Computed values

compound, space group, case, method, lattice thermal conductivity along the a axis within a single 100 nm grain [W/m-K], "single-grain lattice thermal conductivity κl (b axis, 100 nm grain) [W/m-K]", phonon thermal conductivity in the c direction inside one 100 nm grain [W/m-K]
TbSF, P4/nmm, at 300 K, DFT-r2SCAN, 4.1, 4.1, 3.1
CoPtF6, P-31c, at 300 K, r²SCAN+U, 3.9, 3.9, 5.8
FrLaF4, Pnma, at 300 K, DFT-r2SCAN, 1.1, 2.1, 0.73
dibarium silicate (Ba2SiO4), P2_1/m, at 300 K, DFT-r2SCAN, 1.1, 1.1, 1.3